Computed values

At the CCSD(T)//ωB97X-D3(BJ) level, gaseous In(MeCp)Me (name: methyl(methylcyclopentadienyl)indium) (remark: not checked against measurements) shows a vertical ionization energy of 6.43 eV, an adiabatic ionization energy of 5.75 eV, a vertical electron affinity of 1.09 eV, an adiabatic electron affinity (the anion is rearranged) of 1.80 eV and an anion vertical detachment energy (the anion is rearranged) of 2.48 eV.
At the optB86b-vdW level, a bilayer of α-In2Se3-type Al2Se3 (fourfold side down) midway between AbBcA BaAcB and AbBcA CbBaC stacking (sites lettered from the bottom, anions in capitals) (remark: not checked against measurements; rough, as the gap is nearly or fully closed; sensitive to the choice of valence shells) shows an energy relative to AbBcA BaAcB stacking of 15.63 meV per unit cell and an interlayer spacing between the facing atomic planes of 3.373 Å.
At the TASK on r²SCAN+rVV10 geometries level, a shorted capacitor of tetragonal (P4mm) PbTiO3 (001) between Ru(0001) electrodes (11 cation planes thick, ending in TiO2, hcp Ru strained to fit the film, abrupt single-domain model) (remark: not checked against measurements; a band edge is near the Fermi level in r2SCAN+rVV10, so carriers may spill into the film) shows an out-of-plane electric field in the film (negative if it opposes the polarization) of -1.2 MV/cm.
According to RPBE, a single Co atom adsorbed on the Ti(0001) surface at a biaxial tensile strain of 1.5% (remark: the same calculation in r2SCAN+rVV10 missed its lab check on metal adatoms; the adatom is metastable, as it's lower once it enters or rearranges the surface; functionals disagree on its spin) has an adsorption energy from the free atom (negative if bound) of -4.297 eV.